DFT results

BiIn3SeTe5 (Cm) by MACE-MPA-0+D3(BJ) (machine-learned potential) → E_form -0.26 eV per atom
ordered HgSe0.5Te0.5 (P3m1, #156) by DFT (LDA) → E_form -0.15 eV per atom
Al1 B3 N2 P2 (P-6m2, #187) by rVV10 (remark: doubtful: it includes the strain energy of another functional's geometry) → E_form -0.14 eV per atom
Ga1 N4 Y3 (P-43m, #215) by DFT (LDA) → E_form -1.43 eV per atom
RuNiPt2 (P4/mmm) by DFT-PBE → E_form 0.12 eV per atom
SiO2 (C2) by DFT-PBEsol → E_form -2.83 eV per atom; vs experimental value: SiO2 (cristobalite): formation enthalpy = -909.5 kJ/mol (298 K, marked uncertain)
Bi2 Pb4 S5 Te2 (R-3m, #166) by r²SCAN+rVV10 → E_form -0.58 eV per atom
Ba1 O6 Pb2 Sr1 (P4/mmm, #123) by DFT-r2SCAN → E_form -1.89 eV per atom
FeCoNi (I4mm) by PET-OMat-S (machine-learned potential) → E_form -0.01 eV per atom
Pt2Mo2SeTe7 (Pm) by MACE-MPA-0 (machine-learned potential) (remark: doubtful: it includes the strain energy of another functional's geometry) → E_form -0.28 eV per atom
LiMg5O3F5 (R3m) by SevenNet-0 (machine-learned potential) → E_form -3.01 eV per atom
C2 Hf1 Si1 (P3m1, #156) by DFT-PBEsol → E_form 0.34 eV per atom
LiMg14Ti (Amm2) by revPBE (remark: doubtful: it includes the strain energy of another functional's geometry) → E_form 0.05 eV per atom
Ag1 Fe1 H6 K2 (P4/mmm, #123) by DFT-PBEsol → E_form -0.09 eV per atom
Al1 N4 Sc1 Y2 (R3m, #160) by PET-OMat-S+D3(BJ) (machine-learned potential) → E_form -1.70 eV per atom
Ge1 Sc2 Se2 Te2 (Imm2, #44) by WC → E_form -1.02 eV per atom
wurtzite AlSb (P63mc) by PET-OMat-S (machine-learned potential) → E_form -0.14 eV per atom; vs experimental value: AlSb (zincblende, F-43m): formation enthalpy = -50.2 kJ/mol, or -0.26 eV/atom (300 K)
Co2 Ni2 Si5 Zr3 (Pmm2, #25) by DFT-r2SCAN (remark: doubtful: it includes the strain energy of another functional's geometry) → E_form -0.51 eV per atom
HfNb2C3 (C2/m), C2/m order with 39% unlike pairs by DFT (LDA) (remark: doubtful: it includes the strain energy of another functional's geometry) → E_form -0.76 eV per atom
SnWS5 (I4mm) by DFT-PBE (remark: doubtful: it includes the strain energy of another functional's geometry) → E_form -0.14 eV per atom
Ge5 Sn1 Te6 (Pm, #6) by DFT-PBEsol → E_form -0.12 eV per atom
Al1 La2 Lu1 O6 (R-3, #148) by DFT (LDA) → E_form -3.77 eV per atom
Mg10 Ni3 Rh1 (P63/mmc, #194) by DFT-PBE → E_form -0.17 eV per atom
Cu1 Si2 Zn1 (Pmn21, #31) by DFT (LDA) (remark: doubtful: it includes the strain energy of another functional's geometry) → E_form 0.23 eV per atom
Ge2 S5 Sc2 (P-3m1, #164) by rev-vdW-DF2 → E_form -1.28 eV per atom
Pb1 Se6 Sn1 Sr1 Ti1 (F-43m, #216) by vdW-DF-cx (remark: doubtful: it includes the strain energy of another functional's geometry) → E_form -0.69 eV per atom
O6 Sn1 Sr2 Zr1 (P4/mmm, #123) by MACE-MPA-0 (machine-learned potential) → E_form -2.85 eV per atom
As1 Sb1 Se1 Te2 (Cm, #8) by PET-OMat-S (machine-learned potential) (remark: doubtful: it relaxed to a cell whose proportions differ from the given one's by over 8%) → E_form -0.11 eV per atom
ordered Si0.125Ge0.875 (P3m1, #156) by DFT (LDA) → E_form 0.01 eV per atom
S8 V1 W3 (Pmm2, #25) by PET-OMat-S (machine-learned potential) (remark: doubtful: it includes the strain energy of another functional's geometry) → E_form -0.82 eV per atom
Na4Ga4SSe7 (P3m1) by r²SCAN+D3(BJ) → E_form -0.19 eV per atom
Bi4 Pb1 Te7 (P-3m1, #164) by MACE-MPA-0 (machine-learned potential) (remark: doubtful: it includes the strain energy of another functional's geometry) → E_form -0.30 eV per atom; vs experimental value: formation enthalpy = -223 kJ/mol